Formula  Space group  System  Functional  Remark  Surface energy [J/m2]
MgNi(BO3)2(11-23) slab  R-3  NM calculation  r2SCAN+U  -  1.86
Zn2AuGaTe4(102) slab  I-42m  -  r2SCAN+rVV10  -  0.40
AgGaGeSe4  I-4  (001) surface  r2SCAN+rVV10  -  0.39
KZnGaAs2  Pnma  (001) surface  r2SCAN+rVV10  -  0.58
Ba2ZnAs2(210) slab  Ibam  -  r2SCAN  -  0.51
NaNbTe2(10-13) slab  P63/mmc  -  r2SCAN  perhaps lowered by a distortion  0.53
GaSiAsSe(0001) slab  R3m  -  r2SCAN+rVV10  -  0.13
scheelite SrWO4  I41/a  (101) surface  r2SCAN  -  0.66
Nb3BN(0001) slab  R-3  -  r2SCAN  -  2.61
BaTaO3(100) slab  Pm-3m  another termination  r2SCAN  -  1.37
TlBa2NbO6(103) slab  I4/m  -  r2SCAN  -  1.01
BaAg8(001) slab  Imm2  -  PBEsol  -  0.67
Cs4CdPdTe4  Ibam  (110) surface  r2SCAN+rVV10  -  0.28
Ca3Pb2Si3O11  P3  (10-10) surface  r2SCAN  -  0.82
K2Pt3HfS6(0001) slab  R-3m  -  r2SCAN+rVV10  -  0.26
ZnBeP2ON4(021) slab  Cmc21  -  r2SCAN  may be polar  1.65
Co3PtSi4  R3  (2-1-13) surface, no spin  r2SCAN  -  1.40
Na2MgMnF6(02-21) slab  R3  -  r2SCAN+U  -  0.74
Pb4Sn2SbAsO13(11-1) slab  C2  -  r2SCAN  may be polar  0.88
PtS2  R-3m  (0001) surface  r2SCAN+D4  -  0.15
MgGa2O4  P4122  (210) surface  r2SCAN  -  1.65
KTlTe(210) slab  Pnma  -  r2SCAN+rVV10  perhaps lowered by a distortion  0.28
LiBa2C3F(110) slab  P4/mbm  -  r2SCAN  perhaps lowered by a distortion  0.74
TaMo3  P4/mmm  (103) surface  r2SCAN  -  3.31